Relaxed structures from a DFT study of Ru on Al's site in InAl3As4 (P-43m)

They can include metastable forms and reference structures, such as a clean host or a free molecule. Learned potentials proposed many of the starting structures, and made any amorphous part.

A periodic cell (Al17As24In6Ru, charge -1), relaxed in r2SCAN:
48
Lattice="-5.7807 -5.7807 5.7807 -5.7807 5.7807 5.7807 -5.7807 0 -11.5614" pbc="T T T"
As -7.301 -1.458 -10.027
As -10.066 -1.518 -7.257
As -7.421 1.598 -7.273
In -5.795 0.09 -5.868
Al -8.58 -2.886 -5.819
In -11.545 -5.687 -5.696
In -11.605 -0.089 -5.695
Al -8.768 2.897 -5.736
As -9.938 -4.171 -4.271
As -7.228 -1.469 -4.321
As -10.098 1.48 -4.244
As -13.038 -1.617 -4.13
Ru -11.573 -3.076 -2.886
Al -14.46 -0.033 -2.865
Al -8.665 -0.032 -2.913
Al -2.892 0.016 -2.891
Al -11.567 2.901 -2.889
As -10.081 -1.631 -1.661
As -7.232 -4.272 -1.513
As -4.27 -1.502 -1.507
As -13.031 1.48 -1.53
As -7.298 1.511 -1.531
As -10.043 4.318 -1.536
Al -8.662 -2.886 -0.055
In -11.509 -0.092 -0.098
In -5.805 0.004 -0.015
Al -8.681 2.91 -0.023
As -10.038 -4.262 1.476
As -13.056 -1.509 1.472
As -7.299 -1.507 1.495
As -10.054 1.481 1.459
As -4.332 1.509 1.515
As -7.293 4.283 1.505
Al -11.552 -2.889 2.869
Al -5.795 -2.892 2.909
Al -14.396 0.028 2.857
Al -8.671 0.011 2.89
Al -2.952 0.025 2.925
Al -11.534 2.896 2.852
Al -5.815 2.895 2.929
As -7.308 -4.264 4.304
As -10.041 -1.512 4.283
As -7.292 1.481 4.323
As -4.339 4.307 4.321
Al -8.679 -2.886 5.839
In -11.535 0.001 5.79
Al -8.665 2.91 5.806
As -10.046 1.509 7.311

A periodic cell (Al17As24In6Ru, charge -1, atomic moments summing to 1.5 μB), relaxed in r2SCAN:
48
Lattice="-5.7807 -5.7807 5.7807 -5.7807 5.7807 5.7807 -5.7807 0 -11.5614" pbc="T T T"
As -7.277 -1.467 -10.042
Al -8.664 0.059 -8.658
As -10.022 -1.494 -7.288
As -7.313 1.605 -7.272
In -11.533 -5.726 -5.752
Al -8.619 -2.906 -5.818
In -5.809 0.054 -5.813
Al -8.726 2.874 -5.742
As -10.034 -4.176 -4.286
As -7.263 -1.502 -4.295
As -10.09 1.459 -4.251
Ru -11.565 -2.892 -2.89
Al -14.439 -0.054 -2.9
Al -8.689 -0.055 -2.88
Al -2.892 -0.002 -2.89
Al -11.564 2.887 -2.891
Al -5.814 2.891 -2.912
As -7.266 -4.268 -1.483
As -10.032 -1.611 -1.492
As -4.27 -1.511 -1.498
As -13.038 1.463 -1.53
As -7.31 1.496 -1.515
As -10.066 4.31 -1.52
Al -8.635 -2.889 0.047
In -11.532 -0.066 -0.031
In -5.796 -0.002 -0.008
Al -8.69 2.903 -0.02
As -10.058 -4.277 1.513
As -13.101 -1.49 1.503
As -7.261 -1.497 1.542
As -10.062 1.5 1.488
As -4.299 1.513 1.485
As -7.293 4.272 1.498
Al -5.754 -2.889 2.912
Al -8.673 0.016 2.891
Al -14.46 0.058 2.876
Al -11.557 2.891 2.885
Al -5.791 2.888 2.898
As -10.083 -1.502 4.239
As -7.288 -4.277 4.268
As -7.285 1.499 4.298
As -4.301 4.274 4.293
Al -8.708 -2.89 5.736
In -5.809 -0.071 5.805
In -11.546 -0.003 5.785
Al -8.655 2.904 5.804
As -7.313 -1.606 7.274
As -10.037 1.497 7.297

A periodic cell (Al17As24In6Ru, charge +1), relaxed in r2SCAN:
48
Lattice="-5.7807 -5.7807 5.7807 -5.7807 5.7807 5.7807 -5.7807 0 -11.5614" pbc="T T T"
As -7.257 1.55 -7.32
Al -8.671 -2.845 -5.789
In -11.543 -0.003 -5.784
In -5.743 0.007 -5.792
Al -8.676 2.932 -5.769
As -7.277 -1.488 -4.29
As -10.058 1.513 -4.288
As -10.099 -4.222 -4.228
As -13.024 -1.547 -4.223
Ru -11.569 -2.892 -2.883
Al -8.667 0.015 -2.932
Al -2.892 -0.006 -2.891
Al -11.564 2.898 -2.89
Al -5.785 2.887 -2.877
Al -14.457 0.012 -2.848
As -10.099 -1.551 -1.558
As -7.264 -4.28 -1.498
As -15.849 -1.49 -1.49
As -4.272 -1.516 -1.513
As -13.073 1.519 -1.491
As -7.301 1.493 -1.507
As -10.05 4.266 -1.505
Al -8.664 -2.926 0
In -11.582 0 -0.004
In -5.79 -0.02 -0.018
In -0.036 0.011 0.009
Al -8.668 2.881 0.004
As -10.058 -4.27 1.512
As -13.071 -1.487 1.518
As -7.297 -1.512 1.491
As -10.05 1.486 1.497
As -4.302 1.501 1.499
As -7.29 4.269 1.51
Al -2.894 0.007 2.85
Al -5.778 -2.895 2.876
Al -14.451 0.008 2.931
Al -8.672 -0.017 2.89
Al -11.556 2.885 2.877
Al -5.792 2.887 2.904
As -7.287 -4.269 4.268
As -10.043 -1.515 4.286
As -4.274 -1.49 4.262
As -7.295 1.485 4.285
Al -8.678 -2.928 5.782
In -11.551 -0.02 5.792
Al -8.676 2.881 5.778
As -10.043 1.492 7.287
As -7.293 4.27 7.285

A periodic cell (Al17As24In6Ru, charge +1, atomic moments summing to 1.6 μB), relaxed in r2SCAN:
48
Lattice="-5.7807 -5.7807 5.7807 -5.7807 5.7807 5.7807 -5.7807 0 -11.5614" pbc="T T T"
As -7.302 -1.493 -10.036
As -10.065 -1.514 -7.274
As -7.362 1.591 -7.34
Al -8.615 -2.857 -5.809
In -5.736 0.063 -5.847
Al -8.731 2.923 -5.75
In -11.607 -5.719 -5.722
In -11.564 -0.061 -5.729
As -7.24 -1.461 -4.325
As -10.079 1.494 -4.268
As -9.985 -4.191 -4.216
As -13.121 -1.578 -4.173
Ru -11.563 -2.922 -2.89
Al -8.629 0.022 -2.939
Al -2.889 -0.006 -2.89
Al -11.565 2.899 -2.89
Al -5.774 2.885 -2.894
As -10.008 -1.581 -1.603
As -7.234 -4.274 -1.514
As -4.265 -1.518 -1.515
As -13.053 1.498 -1.511
As -7.283 1.505 -1.514
As -10.041 4.284 -1.525
In -11.563 -0.057 -0.056
Al -8.621 -2.923 -0.004
In -5.788 -0.017 -0.021
Al -8.667 2.889 -0.01
As -10.041 -4.262 1.496
As -13.061 -1.511 1.493
As -7.287 -1.502 1.499
As -10.043 1.462 1.462
As -4.327 1.506 1.517
As -7.294 4.267 1.513
Al -11.533 2.887 2.847
Al -5.794 -2.893 2.891
Al -14.398 -0.002 2.912
Al -8.674 -0.018 2.891
Al -2.944 -0.003 2.873
Al -5.814 2.886 2.933
As -7.304 -4.258 4.286
As -10.058 -1.51 4.278
As -7.303 1.461 4.32
As -4.326 4.314 4.324
Al -8.723 -2.92 5.787
In -11.55 -0.017 5.797
Al -8.676 2.888 5.792
As -10.063 1.508 7.297
Al -8.72 0.022 8.719

A periodic cell (Al17As24In6Ru, charge +3), relaxed in r2SCAN:
48
Lattice="-5.7807 -5.7807 5.7807 -5.7807 5.7807 5.7807 -5.7807 0 -11.5614" pbc="T T T"
As -7.262 1.599 -7.362
As -10.063 4.284 -7.274
Al -8.668 -2.826 -5.825
In -11.518 0.004 -5.783
In -5.697 -0.021 -5.749
Al -8.678 2.95 -5.739
As -7.289 -1.489 -4.289
As -10.057 1.518 -4.284
As -13.065 4.257 -4.273
As -10.089 -4.172 -4.189
As -13.06 -1.558 -4.201
Ru -11.566 -2.873 -2.887
Al -8.647 0.037 -2.935
Al -2.884 -0.015 -2.892
Al -11.562 2.889 -2.888
Al -5.788 2.89 -2.862
Al -14.484 0.035 -2.845
As -10.072 -1.552 -1.573
As -7.282 -4.26 -1.515
As -4.25 -1.521 -1.515
As -13.077 1.522 -1.496
As -7.285 1.492 -1.499
As -10.057 4.256 -1.504
Al -8.643 -2.922 0.012
In -11.61 0.004 -0.002
In -5.774 -0.025 -0.026
In -0.079 -0.028 -0.038
Al -8.662 2.872 -0.001
As -10.057 -4.246 1.519
As -13.067 -1.485 1.532
As -7.282 -1.503 1.485
As -10.023 1.467 1.492
As -4.275 1.514 1.519
As -7.301 4.263 1.51
Al -2.894 -0.023 2.837
Al -5.777 -2.886 2.859
Al -8.675 -0.059 2.892
Al -14.448 -0.018 2.949
Al -11.538 2.873 2.867
Al -5.813 2.867 2.911
As -7.284 -4.242 4.261
As -10.061 -1.513 4.292
As -4.281 -1.487 4.252
As -7.329 1.465 4.291
Al -8.7 -2.924 5.764
In -11.567 -0.021 5.791
Al -8.681 2.87 5.789
As -10.063 1.49 7.282

A periodic cell (Al17As24In6Ru, charge +3, atomic moments summing to 1.4 μB), relaxed in r2SCAN:
48
Lattice="-5.7807 -5.7807 5.7807 -5.7807 5.7807 5.7807 -5.7807 0 -11.5614" pbc="T T T"
As -7.23 1.577 -7.34
Al -8.645 -2.823 -5.817
In -11.522 0.016 -5.802
In -5.703 -0.022 -5.766
Al -8.7 2.956 -5.747
As -7.278 -1.496 -4.287
As -10.052 1.506 -4.281
As -10.125 -4.195 -4.207
As -13.036 -1.543 -4.212
Ru -11.567 -2.871 -2.884
Al -8.636 0.03 -2.941
Al -2.888 -0.023 -2.892
Al -11.562 2.893 -2.892
Al -5.79 2.884 -2.865
Al -14.491 0.029 -2.837
As -10.091 -1.545 -1.563
As -7.269 -4.261 -1.517
As -4.265 -1.514 -1.51
As -13.076 1.513 -1.498
As -7.292 1.492 -1.495
As -10.048 4.253 -1.508
Al -8.638 -2.934 0.022
In -11.602 0.018 0.018
In -5.775 -0.022 -0.014
In -0.079 -0.017 -0.023
Al -8.657 2.875 0.011
As -10.055 -4.254 1.521
As -13.069 -1.491 1.523
As -7.286 -1.503 1.491
As -10.03 1.476 1.496
As -4.293 1.516 1.519
As -7.291 4.27 1.506
Al -2.912 -0.023 2.828
Al -5.777 -2.896 2.862
Al -8.673 -0.035 2.89
Al -11.533 2.882 2.871
Al -5.815 2.881 2.909
Al -14.432 -0.018 2.956
As -7.292 -4.251 4.259
As -10.056 -1.509 4.285
As -4.281 -1.497 4.26
As -7.314 1.473 4.287
As -4.292 4.285 4.289
Al -8.706 -2.935 5.758
In -11.566 -0.022 5.782
Al -8.685 2.873 5.772
As -10.055 1.49 7.277
As -7.293 4.258 7.289

A periodic cell (Al17As24In6Ru, charge -3), relaxed in r2SCAN with forces of up to 0.11 eV/Å left:
48
Lattice="-5.7807 -5.7807 5.7807 -5.7807 5.7807 5.7807 -5.7807 0 -11.5614" pbc="T T T"
As -7.269 -1.449 -10.027
Al -8.622 0.115 -8.614
As -9.97 -1.492 -7.267
As -7.229 1.72 -7.348
Al -8.642 -2.973 -5.767
In -5.891 0.088 -5.832
Al -8.72 2.802 -5.775
In -11.469 -5.694 -5.708
In -11.599 -0.139 -5.728
As -7.278 -1.519 -4.281
As -10.131 -4.057 -4.19
As -10.106 1.418 -4.234
Al -5.788 -2.878 -2.878
Ru -11.573 -2.664 -2.878
Al -8.714 -0.102 -2.851
Al -2.9 0.001 -2.881
Al -11.574 2.859 -2.88
Al -5.854 2.918 -2.937
As -7.282 -4.254 -1.46
As -4.28 -1.499 -1.475
As -13.041 1.424 -1.526
As -7.325 1.513 -1.516
As -10.096 4.329 -1.513
As -9.968 -1.641 -1.419
In -11.541 -0.137 -0.041
In -5.815 0.022 0.008
Al -8.715 2.921 -0.021
Al -8.617 -2.875 0.123
As -10.083 -4.289 1.531
As -13.171 -1.488 1.501
As -10.088 1.52 1.49
As -4.297 1.53 1.483
As -7.299 4.285 1.493
As -7.239 -1.473 1.603
Al -14.522 0.114 2.856
Al -8.679 0.068 2.899
Al -5.794 2.904 2.899
Al -5.728 -2.866 2.954
As -10.118 -1.476 4.195
As -7.278 -4.29 4.271
As -7.274 1.52 4.31
As -4.303 4.261 4.301
Al -8.74 -2.874 5.681
In -11.541 0.018 5.787
Al -8.645 2.921 5.822
As -7.388 -1.636 7.222
As -10.035 1.513 7.314
Al -8.651 -0.098 8.649

A periodic cell (Al17As24In6Ru, charge -3, atomic moments summing to 1.4 μB), relaxed in r2SCAN:
48
Lattice="-5.7807 -5.7807 5.7807 -5.7807 5.7807 5.7807 -5.7807 0 -11.5614" pbc="T T T"
As -7.283 -1.461 -10.041
Al -8.693 0.019 -8.608
As -10.067 -1.525 -7.256
As -7.37 1.548 -7.266
Al -8.622 -2.932 -5.798
In -5.853 0.05 -5.823
Al -8.72 2.848 -5.766
In -11.491 -5.733 -5.743
As -9.97 -4.236 -4.3
As -7.282 -1.504 -4.266
As -13.006 -1.623 -4.175
As -10.093 1.478 -4.25
Ru -11.562 -3.093 -2.895
Al -5.796 -2.883 -2.886
Al -2.893 0.021 -2.888
Al -11.563 2.881 -2.892
Al -8.717 -0.044 -2.843
As -10.113 -1.629 -1.611
As -7.286 -4.272 -1.494
As -4.284 -1.486 -1.498
As -13.03 1.478 -1.532
As -7.3 1.531 -1.51
As -10.063 4.317 -1.519
In -11.48 -0.074 -0.074
Al -8.701 -2.834 -0.029
In -5.801 0.029 0.006
Al -8.693 2.928 -0.009
As -10.054 -4.278 1.488
As -13.057 -1.52 1.471
As -7.292 -1.487 1.524
As -10.073 1.53 1.503
As -4.279 1.513 1.499
As -7.282 4.299 1.499
Al -14.433 0.017 2.829
Al -11.563 -2.883 2.864
Al -5.789 -2.883 2.917
Al -8.673 0.051 2.894
Al -5.774 2.897 2.889
As -7.294 -4.277 4.297
As -10.056 -1.492 4.259
As -7.274 1.532 4.283
As -4.282 4.272 4.264
Al -8.643 -2.833 5.813
In -5.856 -0.074 5.847
In -11.543 0.028 5.775
Al -8.655 2.927 5.795
As -10.049 1.531 7.296
Al -8.627 -0.043 8.623

A periodic cell (Al17As24In6Ru, charge -2, atomic moments summing to 0.7 μB), relaxed in r2SCAN:
48
Lattice="-5.7807 -5.7807 5.7807 -5.7807 5.7807 5.7807 -5.7807 0 -11.5614" pbc="T T T"
As -7.275 -1.433 -10.029
Al -8.687 0.078 -8.628
As -10.028 -1.494 -7.276
As -7.392 1.633 -7.226
Al -8.569 -2.906 -5.849
In -5.827 0.098 -5.825
In -11.512 -5.684 -5.733
In -11.618 -0.102 -5.718
Al -8.769 2.874 -5.701
As -9.947 -4.151 -4.328
As -7.252 -1.489 -4.297
As -13.018 -1.673 -4.201
As -10.113 1.455 -4.226
Ru -11.561 -3.103 -2.889
Al -5.77 -2.876 -2.899
Al -14.402 -0.084 -2.907
Al -8.718 -0.085 -2.864
Al -2.89 0.019 -2.885
Al -11.563 2.898 -2.886
Al -5.812 2.898 -2.907
As -10.1 -1.678 -1.573
As -7.256 -4.249 -1.478
As -4.27 -1.491 -1.49
As -13.008 1.455 -1.543
As -7.329 1.503 -1.518
As -10.065 4.345 -1.524
In -11.492 -0.1 -0.06
Al -8.664 -2.85 0.013
In -5.803 0.025 -0.002
Al -8.695 2.931 -0.02
As -10.05 -4.261 1.512
As -13.09 -1.488 1.5
As -7.267 -1.485 1.538
As -10.061 1.513 1.482
As -4.303 1.533 1.492
As -7.287 4.293 1.501
Al -5.752 -2.882 2.914
Al -8.67 0.039 2.898
Al -14.433 0.078 2.859
Al -5.792 2.903 2.911
As -7.292 -4.26 4.279
As -10.074 -1.492 4.252
As -7.279 1.511 4.313
As -4.306 4.287 4.306
Al -8.675 -2.85 5.78
In -11.533 0.022 5.789
Al -8.646 2.929 5.815
As -10.014 1.503 7.311

A periodic cell (Al17As24In6Ru, charge -2, atomic moments summing to 2.2 μB), relaxed in r2SCAN:
48
Lattice="-5.7807 -5.7807 5.7807 -5.7807 5.7807 5.7807 -5.7807 0 -11.5614" pbc="T T T"
As -7.284 -1.491 -10.053
Al -8.675 -0.006 -8.625
As -10.068 -1.524 -7.26
As -7.298 1.513 -7.303
Al -8.674 -2.936 -5.763
In -5.839 0.006 -5.805
Al -8.672 2.843 -5.797
As -10.049 -4.267 -4.255
As -13.074 -1.53 -4.253
As -7.295 -1.513 -4.26
As -10.07 1.493 -4.267
Ru -11.564 -2.903 -2.89
Al -5.8 -2.889 -2.881
Al -8.685 -0.005 -2.858
Al -2.892 0.011 -2.89
Al -11.565 2.879 -2.89
As -7.293 -4.283 -1.496
As -10.049 -1.532 -1.529
As -4.282 -1.499 -1.503
As -13.058 1.493 -1.511
As -7.276 1.53 -1.505
As -10.06 4.285 -1.51
Al -8.682 -2.857 -0.007
In -17.284 0.007 0.021
In -11.518 -0.031 -0.037
In -5.79 0.009 0.006
Al -8.681 2.907 -0.004
As -10.057 -4.288 1.487
As -13.058 -1.519 1.477
As -7.285 -1.496 1.526
As -10.067 1.525 1.51
As -4.271 1.497 1.5
As -7.28 4.285 1.503
Al -14.451 -0.005 2.846
Al -11.556 -2.885 2.861
Al -5.793 -2.887 2.919
Al -8.673 0.028 2.891
Al -5.767 2.891 2.882
As -7.29 -4.288 4.295
As -10.059 -1.501 4.253
As -7.279 1.525 4.272
As -4.267 4.264 4.259
Al -8.662 -2.857 5.789
In -11.552 0.008 5.772
In -5.824 -0.031 5.813
Al -8.664 2.906 5.788
As -10.071 1.529 7.287
Al -8.66 -0.006 8.638

A periodic cell (Al17As24In6Ru, atomic moments summing to 0.8 μB), relaxed in r2SCAN:
48
Lattice="-5.7807 -5.7807 5.7807 -5.7807 5.7807 5.7807 -5.7807 0 -11.5614" pbc="T T T"
As -7.3 -1.483 -10.034
As -10.061 -1.505 -7.262
As -7.34 1.577 -7.314
Al -8.623 -2.866 -5.786
In -5.765 0.062 -5.843
Al -8.719 2.912 -5.76
In -11.573 -5.718 -5.714
In -11.58 -0.049 -5.724
As -7.237 -1.468 -4.307
As -10.074 1.499 -4.263
As -10.007 -4.201 -4.23
As -13.078 -1.567 -4.181
Ru -11.562 -2.926 -2.88
Al -8.644 0.006 -2.922
Al -2.889 0.009 -2.886
Al -11.564 2.902 -2.885
Al -14.476 0.005 -2.85
As -10.038 -1.569 -1.587
As -7.236 -4.276 -1.503
As -4.266 -1.507 -1.506
As -13.053 1.501 -1.503
As -7.288 1.513 -1.515
As -10.04 4.294 -1.521
In -11.539 -0.048 -0.053
Al -8.639 -2.905 -0.016
In -5.794 -0.005 -0.014
Al -8.67 2.9 -0.006
As -10.041 -4.264 1.491
As -13.06 -1.501 1.491
As -7.29 -1.501 1.504
As -10.048 1.482 1.477
As -4.321 1.506 1.514
As -7.288 4.28 1.513
Al -11.553 -2.889 2.881
Al -5.79 -2.887 2.907
Al -14.409 0.016 2.896
Al -8.669 0.001 2.896
Al -2.931 0.014 2.896
Al -11.537 2.894 2.865
Al -5.802 2.896 2.924
As -7.299 -4.263 4.298
As -10.047 -1.509 4.281
As -7.289 1.484 4.314
As -4.32 4.309 4.317
Al -8.697 -2.904 5.808
In -11.538 -0.007 5.797
Al -8.669 2.897 5.798
As -10.054 1.514 7.307

A periodic cell (Al17As24In6Ru, charge +2, atomic moments summing to 0.8 μB), relaxed in r2SCAN:
48
Lattice="-5.7807 -5.7807 5.7807 -5.7807 5.7807 5.7807 -5.7807 0 -11.5614" pbc="T T T"
As -7.264 1.569 -7.338
Al -8.667 -2.833 -5.81
In -11.529 0.001 -5.789
In -5.717 -0.002 -5.774
Al -8.68 2.945 -5.751
As -7.283 -1.487 -4.293
As -10.06 1.514 -4.286
As -10.092 -4.202 -4.211
As -13.048 -1.556 -4.209
Ru -11.567 -2.884 -2.883
Al -8.652 0.032 -2.938
Al -2.889 -0.013 -2.891
Al -11.564 2.898 -2.89
Al -5.785 2.887 -2.868
Al -14.474 0.028 -2.842
As -10.078 -1.555 -1.568
As -7.265 -4.272 -1.505
As -15.846 -1.492 -1.488
As -4.266 -1.519 -1.515
As -13.073 1.519 -1.494
As -7.293 1.493 -1.503
As -10.052 4.261 -1.504
Al -8.647 -2.933 0.013
In -11.598 0.003 0.003
In -5.781 -0.022 -0.022
In -0.062 -0.003 -0.012
Al -8.662 2.878 0.004
As -10.057 -4.262 1.519
As -13.07 -1.488 1.527
As -7.291 -1.505 1.489
As -10.037 1.475 1.491
As -4.297 1.507 1.507
As -7.292 4.267 1.511
Al -2.899 -0.005 2.837
Al -5.78 -2.893 2.865
Al -14.446 -0.002 2.946
Al -8.673 -0.033 2.891
Al -11.547 2.881 2.869
Al -5.801 2.88 2.91
As -7.286 -4.259 4.262
As -10.051 -1.511 4.287
As -4.278 -1.492 4.255
As -7.309 1.474 4.291
Al -8.695 -2.934 5.768
In -11.559 -0.021 5.793
Al -8.681 2.877 5.779
As -10.052 1.491 7.284
As -7.291 4.264 7.285

A periodic cell (Al35As48In12Ru, charge -1, atomic moments summing to 1.4 μB), relaxed in r2SCAN:
96
Lattice="5.7807 11.5614 5.7807 5.7807 5.7807 -11.5614 -5.7807 11.5614 -5.7807" pbc="T T T"
Al 2.886 11.563 -14.45
Al 0.003 14.482 -14.448
Al 2.878 23.062 -14.432
As 4.261 13.072 -13.064
As 1.497 15.875 -13.062
As 4.258 24.622 -13.07
In 0.005 11.576 -11.569
Al 2.879 14.463 -11.57
In -0.04 17.41 -11.591
In 5.778 23.136 -11.552
In 5.813 5.856 -11.524
In 5.736 11.516 -11.54
Al 2.914 20.23 -11.529
As 4.267 9.962 -10.061
As 1.526 13.061 -10.056
As -1.499 15.848 -10.062
As 4.285 15.825 -10.056
As 7.283 13.026 -10.05
As 1.515 18.838 -10.042
As 7.293 18.841 -10.045
As 4.294 21.622 -10.038
As 7.288 24.645 -10.048
Al 0.001 8.669 -8.671
Ru 5.784 8.662 -8.67
Al 2.905 11.505 -8.697
Al 5.782 14.419 -8.67
Al 0.012 14.451 -8.693
Al 2.891 17.323 -8.67
Al 0.003 20.227 -8.672
Al 5.782 20.23 -8.668
Al 2.898 23.123 -8.666
Al 2.906 5.822 -8.647
As 4.246 7.383 -7.28
As 7.305 9.945 -7.288
As 1.495 10.053 -7.279
As 4.275 13.03 -7.296
As -1.491 13.067 -7.324
As 1.513 15.819 -7.281
As 7.28 15.824 -7.283
As 4.269 18.843 -7.293
As 1.505 21.619 -7.282
As 7.27 21.621 -7.302
As 4.272 24.649 -7.29
Al 2.891 2.899 -5.773
In 0.002 5.789 -5.776
Al -2.89 8.68 -5.779
In 5.819 11.503 -5.816
In -0.006 11.569 -5.79
Al 2.901 14.419 -5.784
Al -2.862 14.453 -5.812
Al 8.682 14.46 -5.765
In 0.011 17.344 -5.782
In 5.782 17.342 -5.778
Al 2.894 20.229 -5.78
Al 8.65 20.24 -5.801
Al 2.859 8.667 -5.748
As -1.511 10.072 -4.276
As 4.28 10.057 -4.273
As 1.511 13.055 -4.265
As 7.289 13.058 -4.279
As -4.241 13.17 -4.269
As -1.485 15.833 -4.286
As 4.279 15.823 -4.281
As 10.064 15.873 -4.275
As 1.514 18.849 -4.265
As 7.282 18.851 -4.278
As 4.283 21.619 -4.287
As 1.484 7.285 -4.24
Al -0.001 2.888 -2.886
Al 2.882 5.768 -2.887
Al -0.02 8.675 -2.878
Al 2.896 11.544 -2.882
Al -2.905 11.603 -2.907
Al 0.006 14.447 -2.887
Al 5.791 14.446 -2.889
Al 2.893 17.326 -2.889
Al 0 20.228 -2.876
Al 2.893 23.11 -2.894
As 1.498 4.278 -1.504
As 4.273 7.28 -1.512
As 1.504 10.044 -1.492
As -1.5 13.072 -1.5
As 4.27 13.071 -1.506
As 1.502 15.839 -1.493
As 7.289 15.846 -1.505
As 4.266 18.849 -1.51
As 1.494 21.631 -1.492
Al 2.882 8.64 0.01
In 0.002 11.562 0.002
In 5.778 11.561 0.004
Al 2.891 14.45 0.01
As 4.275 10.04 1.502
As 7.289 13.065 1.509
As 4.275 15.841 1.506
Al 2.895 11.543 2.896
As 4.263 13.067 4.265

A periodic cell (Al35As48In12Ru, charge +1), relaxed in r2SCAN:
96
Lattice="5.7807 11.5614 5.7807 5.7807 5.7807 -11.5614 -5.7807 11.5614 -5.7807" pbc="T T T"
As 1.464 18.897 -15.793
Al 0.001 14.449 -14.449
Al 2.888 17.34 -14.417
As 4.273 13.061 -13.063
As 1.502 15.829 -13.055
As 4.254 24.616 -13.072
In -0.002 11.571 -11.558
In 0.019 17.348 -11.552
Al 2.89 20.21 -11.556
Al 2.896 14.449 -11.549
As -1.509 15.843 -10.062
As 4.28 15.843 -10.058
As 4.274 21.62 -10.066
As 4.345 10.003 -9.997
As 1.52 13.053 -10.043
As 1.507 18.851 -10.043
As 7.291 24.627 -10.043
Ru 5.781 8.65 -8.662
Al -0.009 8.677 -8.668
Al 0.004 14.459 -8.663
Al 5.783 14.463 -8.668
Al 2.896 17.337 -8.666
Al 8.667 17.338 -8.674
Al 0.003 20.237 -8.663
Al 5.784 20.232 -8.667
Al 2.891 23.109 -8.669
Al 2.897 11.559 -8.631
As 4.311 7.329 -7.324
As 7.225 10.008 -7.336
As 1.492 10.065 -7.28
As -1.523 13.074 -7.282
As 4.271 13.087 -7.287
As 1.504 15.843 -7.28
As 7.284 15.844 -7.281
As 4.264 18.862 -7.291
As 1.502 21.62 -7.279
As 7.293 21.622 -7.267
As 4.27 24.631 -7.295
In -0.006 5.794 -5.788
Al -2.896 8.674 -5.769
Al 2.888 8.712 -5.775
In -0.003 11.585 -5.773
In 5.756 11.576 -5.78
Al 8.665 14.447 -5.786
Al -2.89 14.494 -5.787
Al 2.889 14.464 -5.771
In 0.005 17.364 -5.783
In 5.773 17.356 -5.789
In 11.536 17.353 -5.786
Al 2.888 20.239 -5.772
Al 8.673 20.207 -5.775
As 1.511 7.295 -4.288
As -1.512 10.074 -4.279
As 4.282 10.063 -4.269
As 1.515 13.074 -4.27
As 7.294 13.057 -4.279
As -1.493 15.841 -4.28
As 4.281 15.848 -4.276
As 10.061 15.831 -4.284
As 1.51 18.855 -4.262
As 7.282 18.855 -4.268
As 4.275 21.628 -4.272
Al 0.002 2.896 -2.897
Al 2.894 5.793 -2.896
Al 0.003 8.685 -2.887
Al 2.894 11.568 -2.883
Al 0.009 14.455 -2.888
Al 5.785 14.457 -2.898
Al 2.89 17.34 -2.884
Al 8.671 17.335 -2.921
Al -0.012 20.231 -2.889
Al 2.882 23.121 -2.888
As 1.501 4.288 -1.513
As 4.267 7.297 -1.51
As 1.506 10.066 -1.503
As -1.506 13.077 -1.51
As 4.278 13.081 -1.509
As 1.505 15.839 -1.501
As 7.293 15.85 -1.505
As 4.263 18.864 -1.507
As 1.497 21.623 -1.49
In 0.027 5.797 -0.001
Al 2.894 8.681 -0.002
In 0.004 11.572 0.005
In 5.781 11.573 0.002
Al 2.894 14.456 0.002
Al 8.673 14.452 -0.005
In 0.001 17.35 0.001
As 1.509 7.302 1.509
As 4.276 10.062 1.504
As 1.512 13.075 1.509
As 7.292 13.076 1.509
As 4.283 15.843 1.5
Al 2.885 5.776 2.855
Al 2.893 17.33 2.895
As 4.271 13.077 4.262
